At the ωB97M-V/C-PCM//B3LYP-D4 level, In–P bond oxidation in In(OH)2(H2O)-PH2 (InP cluster model) by aqueous H2O2 (2 further explicit waters, etchant at 1 mol/L, an alternative to the lowest path found, multistep oxidation) (remark: this method missed its lab check; probably too high, as this functional overestimates saddles with a long O-O bond; the metal has fewer neighbors than in many solids, so may react far more easily than its film; the metal may hold too few waters; ωB97M-V's barriers on metals are below measured ones) shows an activation free energy at 25 °C (largest rise from the reactants or any earlier minimum) of 141.5 kJ/mol.
According to ωB97M-V/SMD//B3LYP-D4, the aqueous cleavage of the Hf-O bond of Hf(OH)3-OHf(OH)3 (a cluster model of HfO2) by H3PO4 (2 further explicit waters, etchant at 1 mol/L, an alternative to the lowest path found, a path on which the metal first binds the new group) (remark: this method missed its lab check; the metal has fewer neighbors than in many solids, so may react far more easily than its film; the metal may hold too few waters; ωB97M-V's barriers on metals are below measured ones; forms with a further bridge, which can be much lower, were left out) has an activation free energy at 25 °C (largest rise from the reactants or any earlier minimum) of 52.0 kJ/mol.
According to DLPNO-CCSD(T)/CBS//B3LYP-D4 plus ωB97M-V/SMD solvation, silicon–silicon bond cleavage of SiH3–SiH3 by F⁻ in water, modelling silicon (1 further explicit water, etchant at 1 mol/L, associative path) (remark: this method missed its lab check; rough, as its top isn't a saddle; with so few waters the barrier may be far off) has an activation free energy at 25 °C (largest rise from the reactants or any earlier minimum) of 49.7 kJ/mol and a per-bond log10 TST rate (rate in s⁻¹) for 1 M etchant at T = 25 °C of 4.1.
According to LC-ωPBE-D3(BJ)/SMD//B3LYP-D4, the oxidation of the Si-C bond in the SiC-or-SiCO model cluster Si(OH)F2-CH2SiH3 by H2O2 in the presence of F⁻ in water (3 further explicit waters, etchant at 1 mol/L, its parts already together, an alternative to the lowest path found, multistep oxidation) (remark: this method missed its lab check) has an activation free energy at 25 °C (largest rise from the reactants or any earlier minimum) of 149.6 kJ/mol.
According to r2SCAN-D4/SMD//B3LYP-D4, the reaction of the HF2⁻ ion with Si(GeH3)F2-H (a cluster model of SiGe) in water that breaks the Si-H bond (3 further explicit waters, etchant at 1 mol/L, associative path) (remark: this method missed its lab check) has an activation free energy at 25 °C (largest rise from the reactants or any earlier minimum) of 22.9 kJ/mol and a per-bond log10 TST rate (rate in s⁻¹) for 1 M etchant at T = 25 °C of 8.8.
According to LC-ωPBE-D3(BJ)/SMD//B3LYP-D4, the aqueous-phase hydrolysis of the Si-O linkage by water in the Si(OH)F2-OSiH3 cluster representing SiO2 (6 further explicit waters, in pure water, associative path) (remark: this method missed its lab check) has an activation free energy at 25 °C (largest rise from the reactants or any earlier minimum) of 32.8 kJ/mol and a log10 of the Eyring rate constant per bond (s⁻¹) in pure water at 25 °C of 7.0.
According to ωB97M-V/C-PCM//B3LYP-D4, the aqueous SiF3-OSiH3 + HF2⁻ reaction (Si–O cleavage, SiO2 cluster model) (3 further explicit waters, etchant at 1 mol/L, a second alternative to the lowest path found, associative path) (remark: this method missed its lab check; rough, as a constrained structure stands in for a saddle) has an activation free energy at 25 °C (largest rise from the reactants or any earlier minimum) of 35.1 kJ/mol.
According to r2SCAN-D4/SMD//B3LYP-D4, the aqueous oxidation of the Si-Si bond of SiH2(SiH3)-SiH3 (a cluster model of silicon) by HO2⁻ (no further explicit waters, etchant at 1 mol/L, an alternative to the lowest path found, multistep oxidation) (remark: this method missed its lab check; rough, as a constrained structure stands in for a saddle; with so few waters the barrier may be far off) has an activation free energy at 25 °C (largest rise from the reactants or any earlier minimum) of 25.7 kJ/mol.
At the ωB97M-V/SMD//B3LYP-D4 level, Si-Si bond breaking in Si(OH)-Si by OH⁻/N(CH3)4⁺ in water, corner site, ten-atom Si cage with H termination, (111)-face cluster model (3 further explicit waters, etchant at 1 mol/L, its parts already together, direct path with no adduct) (remark: this method missed its lab check; a lower path may exist) shows an activation free energy at 25 °C (largest rise from the reactants or any earlier minimum) of 68.1 kJ/mol and a log10 of the reaction rate per bond in 1/s from the Eyring equation at 25 °C with the preassociated etchant complex at 1 M of 0.9.
At the PBE0-D3(BJ)/SMD//B3LYP-D4 level, the aqueous cleavage of the Si-O bond of Si(OH)3-OAs(OH)2 (a cluster model of arsenic-doped oxide) by HF2⁻ with NH4⁺ (3 further explicit waters, etchant at 1 mol/L, its parts already together, associative path) (remark: this method missed its lab check) shows an activation free energy at 25 °C (largest rise from the reactants or any earlier minimum) of 42.3 kJ/mol and a log10 of the reaction rate per bond in 1/s from the Eyring equation at 25 °C with the preassociated etchant complex at 1 M of 5.4.
According to LC-ωPBE-D3(BJ)/SMD//B3LYP-D4, HBr attack on an Al(OH)2(H2O)-OAl(OH)2(H2O) cluster representing Al2O3 with Al–O bond rupture in aqueous medium (3 further explicit waters, etchant at 1 mol/L, its parts already together, direct path with no adduct) (remark: this method missed its lab check; the metal has fewer neighbors than in many solids, so may react far more easily than its film; the metal may hold too few waters; ωB97M-V's barriers on metals are below measured ones; forms with a further bridge, which can be much lower, were left out) has an activation free energy at 25 °C (largest rise from the reactants or any earlier minimum) of 60.9 kJ/mol and a log10 of the reaction rate per bond in 1/s from the Eyring equation at 25 °C with the preassociated etchant complex at 1 M of 2.1.
At the DLPNO-CCSD(T)/CBS//B3LYP-D4 plus ωB97M-V/SMD solvation level, the aqueous cleavage of the Si-C bond of Si(CH3)(OH)2-CH3 (a cluster model of a low-k organosilicate) by HF2⁻ (3 further explicit waters, etchant at 1 mol/L, an alternative to the lowest path found, dissociative path) (remark: this method missed its lab check; rough, as a constrained structure stands in for a saddle) shows an activation free energy at 25 °C (largest rise from the reactants or any earlier minimum) of 189.3 kJ/mol.
According to ωB97M-V/SMD//B3LYP-D4, scission of the Zn-O linkage in Zn(OH)(H2O)2-OSn(OH)3, a cluster model for an oxide containing In, Ga, Zn or Sn such as IGZO or ITO, by H2C2O4 in water (3 further explicit waters, etchant at 1 mol/L, a path on which the metal first binds the new group) (remark: this method missed its lab check; the metal has fewer neighbors than in many solids, so may react far more easily than its film; the metal may hold too few waters; ωB97M-V's barriers on metals are below measured ones; forms with a further bridge, which can be much lower, were left out) has an activation free energy at 25 °C (largest rise from the reactants or any earlier minimum) of 9.8 kJ/mol and a per-bond log10 TST rate (rate in s⁻¹) for 1 M etchant at T = 25 °C of 11.1.
At the LC-ωPBE-D3(BJ)/SMD//B3LYP-D4 level, the hydrolytic scission of the Si–O linkage of SiF3-OSi(NH2)3, a molecular model of silicon oxynitride, facilitated by H3PO4 in aqueous medium (3 further explicit waters, etchant at 1 mol/L, associative path) (remark: this method missed its lab check; another of the molecules may react from a side branch more easily) shows a ΔG‡ at 25 °C (maximum rise in G from the reactants or any prior on- or off-path minimum) of 39.5 kJ/mol and a per-bond log10 TST rate (rate in s⁻¹) for 1 M etchant at T = 25 °C of 5.9.
According to LC-ωPBE-D3(BJ)/SMD//B3LYP-D4, the aqueous cleavage of the Si-Si bond of Si(OH)3-Si(SiH3)2GeH3 (a cluster model of SiGe) by OH⁻ (3 further explicit waters, etchant at 1 mol/L, associative path) (remark: this method missed its lab check) has an activation free energy at 25 °C (largest rise from the reactants or any earlier minimum) of 56.7 kJ/mol and a per-bond log10 TST rate (rate in s⁻¹) for 1 M etchant at T = 25 °C of 2.9.
According to ωB97M-V/SMD//B3LYP-D4, the aqueous cleavage of the B-O bond of B(OH)F-OSi(OH)3 (a cluster model of borosilicate glass) by F⁻ with NH4⁺ (3 further explicit waters, etchant at 1 mol/L, its parts already together, associative path) (remark: this method missed its lab check; rough, as its top isn't a saddle) has an activation free energy at 25 °C (largest rise from the reactants or any earlier minimum) of 80.1 kJ/mol and a log10 of the reaction rate per bond in 1/s from the Eyring equation at 25 °C with the preassociated etchant complex at 1 M of -1.2.
According to LC-ωPBE-D3(BJ)/SMD//B3LYP-D4, the oxidative attack of aqueous HO2⁻ on the In–As bond of the In(OH)2(H2O)–AsH2 cluster model of InAs (3 further explicit waters, etchant at 1 mol/L, a second alternative to the lowest path found, multistep oxidation) (remark: this method missed its lab check; the metal has fewer neighbors than in many solids, so may react far more easily than its film; the metal may hold too few waters; ωB97M-V's barriers on metals are below measured ones) has an activation free energy at 25 °C (largest rise from the reactants or any earlier minimum) of 152.3 kJ/mol.
According to LC-ωPBE-D3(BJ)/SMD//B3LYP-D4, HF attack on an In(OH)2(H2O)-PH2 cluster representing InP with In–P bond rupture in aqueous medium (2 further explicit waters, etchant at 1 mol/L, an alternative to the lowest path found, a path on which the metal first binds the new group) (remark: this method missed its lab check; the metal has fewer neighbors than in many solids, so may react far more easily than its film; the metal may hold too few waters; ωB97M-V's barriers on metals are below measured ones) has an activation free energy at 25 °C (largest rise from the reactants or any earlier minimum) of 78.8 kJ/mol.
At the ωB97M-V/C-PCM//B3LYP-D4 level, the aqueous cleavage of the Si-N bond of Si(OH)3-NH2 (a cluster model of silicon nitride) by HF2⁻ (no further explicit waters, etchant at 1 mol/L, an alternative to the lowest path found, associative path) (remark: this method missed its lab check; with so few waters the barrier may be far off; ωB97M-V's Si-N barriers are far below those from measured etch rates) shows an activation free energy at 25 °C (largest rise from the reactants or any earlier minimum) of 61.5 kJ/mol.
According to r2SCAN-D4/SMD//B3LYP-D4, the aqueous cleavage of the Ge-Si bond of GeH2(SiH3)-SiH3 (a cluster model of SiGe) by HF2⁻ (1 further explicit water, etchant at 1 mol/L, direct path with no adduct) (remark: this method missed its lab check; with so few waters the barrier may be far off; ωB97M-V's barriers for Ge and SiGe are far above those from measured etch rates) has an activation free energy at 25 °C (largest rise from the reactants or any earlier minimum) of 152.8 kJ/mol and a per-bond log10 TST rate (rate in s⁻¹) for 1 M etchant at T = 25 °C of -14.0.
According to r2SCAN-D4/SMD//B3LYP-D4, the aqueous cleavage of the Ge-O bond of GeH(SiH3)2-OH (a cluster model of SiGe) by H3PO4 (3 further explicit waters, etchant at 1 mol/L, an alternative to the lowest path found, associative path) (remark: this method missed its lab check) has an activation free energy at 25 °C (largest rise from the reactants or any earlier minimum) of 48.8 kJ/mol.
According to PBE0-D3(BJ)/SMD//B3LYP-D4, the aqueous cleavage of the Si-B bond of SiH2(OH)-BH3⁻ (a cluster model of boron-doped silicon) by HF with H3O⁺ (3 further explicit waters, etchant at 1 mol/L, its parts already together, direct path with no adduct) (remark: this method missed its lab check) has an activation free energy at 25 °C (largest rise from the reactants or any earlier minimum) of 57.5 kJ/mol and a log10 of the reaction rate per bond in 1/s from the Eyring equation at 25 °C with the preassociated etchant complex at 1 M of 2.7.
According to LC-ωPBE-D3(BJ)/SMD//B3LYP-D4, the aqueous cleavage of the Ge-Ge bond of Ge(GeH3)(OH)2-GeH3 (a cluster model of germanium) by water (1 further explicit water, in pure water, direct path with no adduct) (remark: this method missed its lab check; ωB97M-V's barriers for Ge and SiGe are far above those from measured etch rates) has an activation free energy at 25 °C (largest rise from the reactants or any earlier minimum) of 169.6 kJ/mol and a log10 of the Eyring rate constant per bond (s⁻¹) in pure water at 25 °C of -16.9.
At the r2SCAN-D4/SMD//B3LYP-D4 level, the wet-etch step cleaving the Si-H bond of SiH(GeH3)2-H (SiGe cluster model) with OH⁻ and N(CH3)4⁺ in water (3 further explicit waters, etchant at 1 mol/L, its parts already together, an alternative to the lowest path found, associative path) (remark: this method missed its lab check) shows an activation free energy at 25 °C (largest rise from the reactants or any earlier minimum) of 67.5 kJ/mol.
According to ωB97M-V/C-PCM//B3LYP-D4, the aqueous cleavage of the Si-O bond of SiF3-OSiH3 (a cluster model of SiO2) by acid hydrolysis with H3O⁺ (6 further explicit waters, etchant at 1 mol/L, associative path) (remark: this method missed its lab check; rough, as its top isn't a saddle; probably too high, as the hydronium must stay beside the bond) has an activation free energy at 25 °C (largest rise from the reactants or any earlier minimum) of 55.8 kJ/mol and a per-bond log10 TST rate (rate in s⁻¹) for 1 M etchant at T = 25 °C of 3.0.
According to PBE0-D3(BJ)/SMD//B3LYP-D4, the aqueous Sn(OH)3-OSn(OH)3 + HF2⁻ reaction (Sn–O cleavage, SnO2 cluster model) (3 further explicit waters, etchant at 1 mol/L, a path on which the metal first binds the new group) (remark: this method missed its lab check; the metal has fewer neighbors than in many solids, so may react far more easily than its film; the metal may hold too few waters; ωB97M-V's barriers on metals are below measured ones; forms with a further bridge, which can be much lower, were left out) has an activation free energy at 25 °C (largest rise from the reactants or any earlier minimum) of 50.9 kJ/mol and a per-bond log10 TST rate (rate in s⁻¹) for 1 M etchant at T = 25 °C of 3.9.
At the ωB97M-V/C-PCM//B3LYP-D4 level, the Si-Si bond-breaking attack of HF2⁻(aq) on the Si(SiH3)F2-SiH3 cluster model of silicon (6 further explicit waters, etchant at 1 mol/L, associative path) (remark: this method missed its lab check; rough, as its top isn't a saddle; B3LYP-D4 and ωB97M-V disagree, so the saddle may be misplaced) shows an activation free energy at 25 °C (largest rise from the reactants or any earlier minimum) of 51.2 kJ/mol and a per-bond log10 TST rate (rate in s⁻¹) for 1 M etchant at T = 25 °C of 3.8.
According to ωB97M-V/SMD//B3LYP-D4, the aqueous cleavage of the Ge-O bond of Ge(GeH3)2(OH)-OGeH3 (a cluster model of germanium's native oxide) by water (3 further explicit waters, in pure water, direct path with no adduct) (remark: this method missed its lab check) has an activation free energy at 25 °C (largest rise from the reactants or any earlier minimum) of 94.7 kJ/mol and a log10 of the Eyring rate constant per bond (s⁻¹) in pure water at 25 °C of -3.8.
At the ωB97M-V/SMD//B3LYP-D4 level, Si nitride Si-N bond cleavage by HF2⁻ (SiF3-NHSiH3 cluster, aqueous phase) (4 further explicit waters, etchant at 1 mol/L, associative path) (remark: this method missed its lab check; ωB97M-V's Si-N barriers are far below those from measured etch rates) shows an activation free energy at 25 °C (largest rise from the reactants or any earlier minimum) of 27.2 kJ/mol and a per-bond log10 TST rate (rate in s⁻¹) for 1 M etchant at T = 25 °C of 8.0.
At the ωB97M-V/C-PCM//B3LYP-D4 level, the Si–Si bond of the Si cluster SiH(OH)2–SiH3 oxidized by aqueous H2O2 in the presence of F⁻ (3 further explicit waters, etchant at 1 mol/L, its parts already together, multistep oxidation) (remark: this method missed its lab check) shows an activation free energy at 25 °C (largest rise from the reactants or any earlier minimum) of 57.8 kJ/mol and a log10 of the reaction rate per bond in 1/s from the Eyring equation at 25 °C with the preassociated etchant complex at 1 M of 2.7.
According to r2SCAN-D4/SMD//B3LYP-D4, Si–N bond cleavage in water of the SiON model cluster Si(OSiH3)(NH2)2–NHSiH3 by two equivalents of HF (3 further explicit waters, etchant at 1 mol/L, its parts already together, associative path) (remark: this method missed its lab check; probably overstates the barrier, as another protonated group would leave first; another path, with a much lower barrier, may be taken instead; ωB97M-V's Si-N barriers are far below those from measured etch rates) has an activation free energy at 25 °C (largest rise from the reactants or any earlier minimum) of 25.5 kJ/mol and a log10 of the reaction rate per bond in 1/s from the Eyring equation at 25 °C with the preassociated etchant complex at 1 M of 8.3.
At the r2SCAN-D4/SMD//B3LYP-D4 level, Si–Cl bond scission by OH⁻(aq) in the Si(SiH3)3–Cl cluster representing a halogen-etched Si surface (no further explicit waters, etchant at 1 mol/L, direct path with no adduct) (remark: this method missed its lab check; rough, as its top isn't a saddle; with so few waters the barrier may be far off) shows an activation free energy at 25 °C (largest rise from the reactants or any earlier minimum) of 17.6 kJ/mol and a per-bond log10 TST rate (rate in s⁻¹) for 1 M etchant at T = 25 °C of 9.7.